## Ru2I5Br [Amm2], 99Ru Mössbauer spectrum
r²SCAN+rVV10 results
isomer shift against Ru metal (Ru): -0.70 mm/s
quadrupole coupling (Ru): 1.08 mm/s
field gradient Vzz (Ru): 14.0 ×10²¹ V/m²
field gradient's asymmetry (Ru): 0.12

## RuRhGaSn [F-43m], 99Ru Mössbauer spectrum
r2SCAN results
isomer shift against Ru metal (Ru): -0.76 mm/s
quadrupole coupling (Ru): 0.00 mm/s

## Ti2RuB2 [P4/mbm], 99Ru nuclear gamma resonance (NGR) spectrum
r2SCAN results
isomer shift against Ru metal (Ru): 0.06 mm/s
quadrupole coupling (Ru): 0.88 mm/s
field gradient Vzz (Ru): 11.3 ×10²¹ V/m²
field gradient's asymmetry (Ru): 0.00

## Ac2CuRuO6 [I4/m], 99Ru nuclear gamma resonance (NGR) spectrum
r2SCAN results
isomer shift against Ru metal (Ru): -0.21 mm/s
quadrupole coupling (Ru): 0.49 mm/s
field gradient Vzz (Ru): 6.32 ×10²¹ V/m²
field gradient's asymmetry (Ru): 0.00

## Sc2RuZn3 [P63/mmc], 99Ru Mössbauer spectrum
r2SCAN results
isomer shift against Ru metal (Ru): -0.16 mm/s
quadrupole coupling (Ru): -0.41 mm/s
field gradient Vzz (Ru): -5.33 ×10²¹ V/m²
field gradient's asymmetry (Ru): 0.00

## Hf3Ru3SiP2 [P-62m], 99Ru nuclear gamma resonance (NGR) spectrum
r2SCAN results
isomer shift against Ru metal (Ru): -0.31 mm/s
quadrupole coupling (Ru): -0.35 mm/s
field gradient Vzz (Ru): -4.47 ×10²¹ V/m²
field gradient's asymmetry (Ru): 0.39

## RbTlRuBr6 [P312], 99Ru Mössbauer spectrum
r²SCAN+rVV10 results
isomer shift against Ru metal (Ru): -0.76 mm/s
quadrupole coupling (Ru): 0.02 mm/s
field gradient Vzz (Ru): 0.23 ×10²¹ V/m²
field gradient's asymmetry (Ru): 0.00

## ScTiRuIr [F-43m], 99Ru nuclear gamma resonance (NGR) spectrum
r2SCAN results
isomer shift against Ru metal (Ru): -0.14 mm/s
quadrupole coupling (Ru): 0.00 mm/s